* α-cristobalite SiO2(101) with 4.9 single silanols per nm², C atom (in C10H18HfNO; bonded to H, 2 C and Hf; one of 5 alike) of the adsorbed product of the step O-Hf(C5H5)(NMe2)2* + iPrOH → O-Hf(C5H5)(NMe2)(OiPr)* + HNMe2 (earlier: HfCp(NMe2)3 binds at O-H and loses NMe2 as HNMe2), coverage 0.61 per nm²: r²SCAN on r²SCAN+rVV10 geometries (remark: the product may have lower forms) C Bader charge (ground state) -0.17 e, final-state partial charge on C from Bader analysis, including the charge of the core hole -1.28 e, Bader electrons gained by the adsorbate upon core-hole creation (overestimates the charge transfer) 0.09, highest minus lowest initial-state C 1s core-level shift (CLS) among like atoms 0.15 eV